* bare, unpassivated amorphous Al2O3, surface Al atom (bonded to 5 O, and to O of the adsorbate; 0.9 Å below the adsorbate-free surface's top heavy atom) beside intact adsorbed acetylacetone (enol), adsorption density 0.90 nm⁻²: r2SCAN ΔSCF on r2SCAN+rVV10 geometries (remark: one small patch, and a learned potential made the glass; its calibration, in a metal, may not carry over; at best metastable, as a reacted form is lower) Al 2p3/2 core ionization energy (relative to the vacuum level of the surface with no adsorbate, calibrated using one experimental peak) 80.24 eV
* clean Al(111), surface Al atom (bonded to 9 Al, and to Cl of the adsorbate; 0.2 Å above the adsorbate-free surface's top heavy atom; one of 2 alike) beside intact adsorbed SiHCl3, adsorption density 0.91 nm⁻²: RPBE ΔSCF on r2SCAN+rVV10 geometries (remark: its lab check passed, but had no case like this; partly dissociated, with a bond stretched by over 18%; at best metastable, as a reacted form is lower) Al 2p3/2 binding energy (referenced to the Fermi level, calibrated to one measured line) 73.06 eV, EB(Al 2p3/2) − EB(substrate Al 2p3/2) 0.42 eV
* AlN(0001) with a 3:4 ratio of adsorbed F to top-layer Al, surface Al atom (bonded to 3 N, and to N of the adsorbate; 1.9 Å below the adsorbate-free surface's top heavy atom) beside intact adsorbed aniline, adsorption density 1.00 nm⁻²: PBEsol ΔSCF on r2SCAN+rVV10 geometries (remark: its lab check passed, but had no case like this; the slab has an unscreened polarization field; the slab's own field lowers the top's lines by roughly 0.55 eV against the substrate's; its calibration, in a metal, may not carry over; a bond of the surface opens) Al 2p3/2 core ionization energy (relative to the vacuum level of the surface with no adsorbate, calibrated using one experimental peak) 79.92 eV